First-principles data

According to DD-RSH-CAM, the point defect Sr(Si) in GeSi3 [P-4m2] (chemically ordered alloy, 2g lattice site, coordination shell of 2 Si and 2 Ge with mean radius 2.38 Å) (remark: this charge state isn't settled) has a r_min(Sr–Si), charge state q = +1 of 2.90 Å, a Sr off-site displacement, q = +1 of 1.08 Å, a r_min(Sr–Si), charge state q = 0 of 2.93 Å, a Sr off-site displacement, q = 0 of 1.11 Å, a r_min(Sr–Si), charge state q = -1 of 3.00 Å and a Sr off-site displacement, q = -1 of 1.07 Å.